Simulation summary

When Ga2GeTe4 (space group I-4) is calculated with HSE06 with spin-orbit coupling where it matters, at 300 K, the HSE06 hole DOS mass is 1.76 m₀.
When tetragonal InTlTe2 is calculated with HSE06 with spin-orbit coupling where it matters, at 300 K, the HSE06 hole DOS mass is 0.50 m₀.
When tetragonal SnZn2SiP4 (space group I-4) is calculated with HSE06 with spin-orbit coupling where it matters, at 300 K, the HSE06 hole DOS mass is 0.78 m₀.
When Cu3SnP7 (space group P21/m) is calculated with HSE06 with spin-orbit coupling where it matters, at 300 K, the HSE06 hole DOS mass is 1.02 m₀.
When monoclinic Mg2Ge2As3P (space group C2) is calculated with HSE06 with spin-orbit coupling where it matters, at 300 K, the HSE06 hole DOS mass is 0.35 m₀.
We ran HSE06 with spin-orbit coupling where it matters, at 300 K on Sc2TeSe2 (space group Fddd) (carriers: holes) and found that its HSE06 hole DOS mass is 0.32 m₀.
When triclinic Pb2Te5 (space group P1) is calculated with HSE06 with spin-orbit coupling where it matters, at 300 K, the HSE06 hole DOS mass is 0.59 m₀.
We ran HSE06 with spin-orbit coupling where it matters, at 300 K on monoclinic Zn2HgS3 (space group Cc) and found that its HSE06 hole DOS mass is 1.26 m₀.
When monoclinic NiTaK2Se4 (space group C2/c) (carriers: holes) is calculated with HSE06 with spin-orbit coupling where it matters, at 300 K (remark: without spin-orbit coupling), the HSE06 hole DOS mass is 5.12 m₀.
We ran HSE06 with spin-orbit coupling where it matters, at 300 K on alpha-ZnP2 (space group P4_32_12) and found that its HSE06 hole DOS mass is 1.63 m₀.
When InAsSe (space group Pnma) is calculated with HSE06 with spin-orbit coupling where it matters, at 300 K, the HSE06 hole DOS mass is 1.18 m₀.
We ran HSE06 with spin-orbit coupling where it matters, at 300 K on tetragonal AlInCu2Se4 (space group I-4) and found that its HSE06 hole DOS mass is 1.25 m₀.
When orthorhombic Cd7P10 (space group Fdd2) is calculated with HSE06 with spin-orbit coupling where it matters, at 300 K, the HSE06 hole DOS mass is 0.87 m₀.
We ran HSE06 with spin-orbit coupling where it matters, at 300 K on triclinic PrB2O4Cl (space group P-1) (remark: without spin-orbit coupling) and found that its HSE06 hole DOS mass is 6.69 m₀.
When monoclinic SrB2S4 (space group P2_1/c) is calculated with HSE06 with spin-orbit coupling where it matters, at 300 K, the HSE06 hole DOS mass is 3.00 m₀.
We ran HSE06 with spin-orbit coupling where it matters, at 300 K on tetragonal SnIn2Te (space group I-42d) and found that its HSE06 hole DOS mass is 0.61 m₀.